DFT results

## short-circuited TiN(111)/wz-Al0.67Sc0.33N(0001)/TiN(111) heterostructure with each electrode terminated by its Ti plane, 8 cation planes thick, ordered alloy with zigzag chains of the rarer cation, rock-salt TiN strained to fit the film, abrupt single-domain model, with Pt in place of the metal of the electrode's first plane at its top interface, polarized away from the top interface
PBEsol on r²SCAN+rVV10 geometries results
remark: not checked against measurements; the electrode is strained by up to 5.6%; an electrode reconstructed
change in the top-interface n-type Schottky barrier height relative to the unmodified interface: 0.85 eV

## aqueous equilibrium [TaO(OH)4(H2O)]⁻ + C4H6O5 ⇌ [Ta(C4H3O5)(OH)3]⁻ + 3 H2O, ligand, in any protonation state: L-malate
PBE0-D3(BJ)/SMD//B3LYP-D4 with 12 explicit outer waters results
remark: not checked against measurements, and ωB97M-V/SMD's mean absolute error on binding constants is 2.5 log units
decimal logarithm of the equilibrium constant K at 25 °C: 14.8

## AlN(0001) with 75% F coverage relative to the top-layer Al sites, surface F atom (bonded to Al; 0.1 Å below the adsorbate-free surface's top heavy atom; one of 3 alike) beside intact adsorbed HBr, coverage 1.00 per nm²
HSE06 ΔSCF on r²SCAN+rVV10 geometries results
remark: its lab check passed, but had no case like this; the slab has an unscreened polarization field; the slab's own field lowers the top's lines by roughly 0.55 eV against the substrate's; at best metastable, as a reacted form is lower; a bond of the surface opens
F 1s binding energy (referenced to the vacuum level of the adsorbate-free surface, calibrated to one measured line): 690.26 eV

## α-cristobalite SiO2(101) with 4.9 single silanols per nm², surface O atom (bonded to Si, and to Mn of the adsorbate; accepting an H bond from O; 0.4 Å below the adsorbate-free surface's top heavy atom) beside the adsorbed product of the step O-H* + Mn(EtCp)2 → O-Mn(EtCp)* + EtCpH, coverage 0.61 per nm²
r²SCAN+rVV10 results
remark: the product may have lower forms
bonded O–Si distance: 1.59 Å
d(O–Mn_ads): 1.93 Å
H···acceptor distance of the hydrogen bond accepted from O: 2.10 Å

## amorphous Al2O3 capped with amorphous HfO2, O atom (bonded to 1 Al at 1.95 Å and 3 Hf at 2.15 to 2.25 Å; 4.5 Å from the defect's centre; 1.2 Å into the amorphous HfO2 from the interface) at interstitial H (charge -1; 3.5 Å into the amorphous HfO2 from the interface) in a stack
HSE06 ΔSCF results
remark: atoms' shifts narrowly missed their lab check; one small model of the interface; includes a wider rearrangement of the stack
O 1s core-level shift relative to the same atom in the defect-free structure: -0.16 eV

## clean Si(001)-2×1, band of the Ge-H stretch of GeH bonded to three Si (one mode per cell) at the reacting site after the step H2O(g) → OH* + H* (at the two atoms of one dimer (bare Si and bare Ge)), 2.4 nm² cell
rev-vdW-DF2 results
remark: the product may have lower forms
average length of the bonds undergoing the stretching vibration: 1.552 Å

## monoclinic Ga2O3, Fe-Li pair (Fe_Ga–Li_Ga), in its lowest form at each charge
DFT-r2SCAN results
remark: its two charges lie on unlike sites or axes; not checked against measurements
trap level E_t − E_v (2−/−): 1.56 eV
pressure dependence of the (-1/-2) level above E_V, d(E_T − E_V)/dP: 33 meV/GPa
d[E_C − ε(-1/-2)]/dP: 12 meV/GPa

## Mg-substituted BP (F-43m, B-site dopant fraction 3.12%, dopant concentration 1.3×10²¹ cm⁻³), periodic array of neutral dopants, at the undoped r2SCAN lattice, no spin-orbit coupling
TASK on r²SCAN geometries results
remark: the same calculation in HSE06 missed its lab check
calculated bandgap shift upon doping, measured between the host-like band edges: -0.223 eV

## planar-constrained hexagonal h-GaN with 16.7% of the cations replaced by Ca and 16.7% by Si, clamped to the wurtzite phase's (0001) plane at 0% biaxial strain, one quasi-random Ga32Ca8Si8N48 cell
DFT-PBEsol results
remark: not checked against measurements
a-axis lattice parameter: 3.238 Å
unit-cell parameter c: 5.126 Å

## ferroelectric orthorhombic HfO2, Sc-Ta pair (Sc_Hf–Ta_Hf), in its lowest form at each charge
DFT-HSE06 results
remark: not checked against measurements
formation energy change ΔE_form of the defect in charge state 0 for a -1.5% hydrostatic change in cell volume: -66 meV
formation energy change ΔE_form of the defect in charge state 0 for a +1.5% hydrostatic change in cell volume: 55 meV
change in defect formation energy at -2% biaxial strain in the (001) plane for charge state 0: -160 meV
change in defect formation energy at +2% biaxial strain in the (001) plane for charge state 0: 75 meV
formation energy relative to the unstrained crystal at -1% strain under [100] uniaxial stress, defect charge 0: -19 meV
formation energy relative to the unstrained crystal at +1% strain under [100] uniaxial stress, defect charge 0: 11 meV

## the gas-phase oxidative addition Mo(CH2CHCHCH2)2 + H2O → MoH(CH2CHCHCH2)2(OH)
transition-state theory with Eckart tunneling on PBE0-D3(BJ)//ωB97X-D3(BJ) results
remark: the same calculation in ωB97M-V missed its lab check on rates; needs a change of spin, so may be far slower; another path, which needs no crossing of spins, may set the rate; may be far slower at low pressure
decadic logarithm of the infinite-pressure rate coefficient in cm³ s⁻¹ molecule⁻¹ for the singlet route at 100 °C: -23.5
decadic logarithm of the infinite-pressure rate coefficient in cm³ s⁻¹ molecule⁻¹ for the singlet route at 200 °C: -21.7
decadic logarithm of the infinite-pressure rate coefficient in cm³ s⁻¹ molecule⁻¹ for the singlet route at 300 °C: -20.5
decadic logarithm of the infinite-pressure rate coefficient in cm³ s⁻¹ molecule⁻¹ for the singlet route at 400 °C: -19.5

## cubic CoSi2 (space group Fm-3m), vacancy-mediated migration of Cd, on Si's site, paired with a vacancy of Si, rich limits set by the pure elements or spontaneous vacancies, ignoring other compounds
PBEsol on r²SCAN geometries results
remark: the same calculation in r2SCAN missed its lab check; a structure wasn't relaxed in its final electronic state; diffusion in real samples may be far faster
activation energy for diffusion including vacancy formation in the cobalt-rich limit: 2.35 eV
activation energy for diffusion including vacancy formation in the silicon-rich limit: 3.22 eV